First-principles data

1. Al3Hf (space group I4/mmm), free-standing 0.48 nm diameter [110] nanowire, D022 structure, 6 atoms per repeat, as Al4Hf2: RPBE on rescaled r2SCAN geometries (remark: partly reconstructed from the ideal cut) largest atomic moment, m$_{max}$ 0.37 Bohr magnetons, min. on-site moment μ$_{min}$ (negative if antiparallel to μ$_{max}$) -0.01 Bohr magnetons, sum of local magnetic moments per 6-atom cell 0.78 Bohr magnetons
2. MoP (space group P-6m2, no. 187), freestanding nanowire (growth direction [10-10], diameter 1.66 nm), 84 atoms per unit cell, composition Mo$_{42}$P$_{42}$: DFT-r2SCAN (remark: magnetic here, unlike the bulk, perhaps spuriously; functionals differ widely on its moments) largest atomic moment, m$_{max}$ 1.28 Bohr magnetons, min. on-site moment μ$_{min}$ (negative if antiparallel to μ$_{max}$) -1.23 Bohr magnetons, sum of local magnetic moments per 84-atom cell 2.04 Bohr magnetons